Computed values

| crystal | symmetry | system | functional | remark | result |
|---|---|---|---|---|---|
| orthorhombic Li<sub>5</sub>InO<sub>4</sub> | Pmmn, #59 | (110) facet | DFT-r2SCAN | - | specific surface energy 0.8 J m-2 |
| Mg4SnB2 | P-3m1 | - | DFT-r2SCAN | - | ρ<sub>calc</sub> 3.31 g/cm3; energy above the lowest-energy combination of other phases 130 meV/atom; cohesive energy per atom 3.27 eV per atom; D(E<sub>F</sub>) 0.36 per eV per atom |
| monoclinic BaNi<sub>2</sub>TiO<sub>6</sub> | Cm, #8 | - | r²SCAN+U | the magnetic order is undecided | magnetization M 0.0 μ_B/atom |
| K2SeI6 | P21/c | - | r²SCAN+rVV10 | - | bulk modulus K 15 GPa |
| trigonal Co<sub>2</sub>SbO<sub>6</sub> | P-31m, #162 | - | DFT-r2SCAN | - | ρ<sub>calc</sub> 6.59 g/cm3; energy above the lowest-energy combination of other phases 34 meV/atom; cohesive energy per atom 4.52 eV per atom; D(E<sub>F</sub>) 0.57 per eV per atom |
| monoclinic Li<sub>2</sub>SrCr<sub>2</sub>Se<sub>5</sub> | P2<sub>1</sub>/m, #11 | - | DFT-r2SCAN | - | formation energy -1.3 eV per atom |
| hexagonal GdBrCl | P6<sub>3</sub>mc, #186 | - | r²SCAN+rVV10 | - | bulk modulus K 26 GPa |
| LiSr2IO6 | Fm-3m | - | DFT-r2SCAN | - | ρ<sub>calc</sub> 5.45 g/cm3; cohesive energy per atom 4.37 eV per atom |
| cubic V<sub>3</sub>CrRu<sub>4</sub> | Im-3m, #229 | - | DFT-r2SCAN | - | ρ<sub>calc</sub> 9.43 g/cm3; cohesive energy per atom 5.57 eV per atom; D(E<sub>F</sub>) 0.784 per eV per atom |
| tetragonal W<sub>5</sub>Si<sub>2</sub> | P4/nmm, #129 | - | DFT-r2SCAN | - | magnetization M 0.0 μ_B/atom |
| Tc2Be17 | R-3m | - | DFT-r2SCAN | - | ρ<sub>calc</sub> 3.66 g/cm3; energy above the lowest-energy combination of other phases 11 meV/atom; cohesive energy per atom 4.22 eV per atom; D(E<sub>F</sub>) 0.24 per eV per atom |
| cubic RhPdZn<sub>2</sub> | Fm-3m, #225 | reaction: release_Zn | the RPA on a reaction (on r²SCAN's orbitals) | - | RPA reaction energy for release of solid Zn 1.02 eV per Zn atom |
| hexagonal MoMn<sub>2</sub> | P6<sub>3</sub>/mmc, #194 | - | DFT-r2SCAN | - | cell volume per atom 14 Å^3/atom |
| trigonal Na<sub>3</sub>Os<sub>5</sub>Pb<sub>2</sub> | P-3m1, #164 | - | DFT-r2SCAN | - | formation energy 0.0 eV per atom |
| Cs2RbNbSe4 | P212121 | - | HSEsol | - | magnetization M 0.0 μ_B/atom |
| tetragonal VO<sub>2</sub> | I-4m2, #119 | - | constrained RPA (on r²SCAN's bands without spin) | - | constrained-RPA Hund's rule coupling in the frontier d manifold 0.44 eV; interionic electron-transfer cost normalised to the hopping-induced spread of the orbitals 1.13; U/W for the frontier d manifold in the constrained random-phase approximation 1.32; on-site Coulomb repulsion U in the frontier d bands from constrained RPA 3.8 eV |